Calculated properties

## Li2MgCdBi2 [P-4m2], Be substituting for Mg, 1 in 4
r2SCAN results
cell length a: 4.777 Å
unit-cell parameter c: 6.726 Å
avg. dopant–NN distance (4 neighbors): 2.733 Å
change in average atomic volume: -3.091 %

## NaBeSb [P63/mmc], Ge substituting for Sb, 1 in 8
r2SCAN results
cell length a: 4.126 Å
unit-cell parameter c: 9.227 Å
avg. dopant–NN distance (3 neighbors): 2.261 Å
change in average atomic volume: -2.103 %

## Mn2AlB2 MAB phase, Mg replacing Al (Mg_Al), substitution level 1/5
r2SCAN+rVV10 results
DOS within ~0.4 eV of EF: 0.347 states/eV per atom
spin polarization around the Fermi energy: 25.44 %
total magnetic moment per cell: 3.978 μ_B
largest local spin magnetic moment μ_spin: 0.983 μ_B

## YAlSi2 [P-3m1], (10-11) surface, 6.7 Å film
r2SCAN+SOC results
remark: doubtful: it includes the strain energy of another functional's geometry
surface energy: 1.45 J/m2

## molybdenum indium oxide (MoInO4) [Cmmm]
PBEsol+U+SOC results
effective mass of electrons: 1.23 m₀

## HfGe2SiO8 [Immm]
PBEsol results
heat of formation: -2.41 eV per atom

## TaWMo2 [Imm2]
SevenNet-l3i5 (machine-learned potential) results
cell volume per atom: 16.4 Å3/atom

## PtNi2Cu5 intermetallic [I4/mmm], (100) slab, thickness t = 5.4 Å
HSE06 results
computed Eg: 0.00 eV

## AgPd7Al intermetallic [Imm2]
MGGAC results
DOS within ~0.4 eV of EF: 0.795 states/eV per atom

## zirconium telluride (Zr5Te4) [I4/m], Ta replacing Zr (Ta_Zr) (12-fold site), Ta doping level: 6.67%
HSE06 results
DOS within ~0.4 eV of EF: 0.469 states/eV per atom

## Sc2Zn [Pnma]
PBEsol results
cell volume per atom: 19.7 Å3/atom

## Ti3Mo2Pt intermetallic [P4/mmm]
EAM (force field) results
remark: without LO-TO splitting
highest optical phonon frequency at Γ: 248 cm-1